Simulation summary

Crystal, System, Method, Shortest center-to-ligand Fe-O distance [Å], Longest center-to-ligand Fe–O distance [Å], Smallest ∠(O–Fe–O) [degrees], max. bond angle O-Fe-O [degrees]
gaseous Fe(OAc)3⁻, "quintet, anion of: tris(acetato)iron", ωB97X-D3(BJ), 2.087, 2.331, 60, 157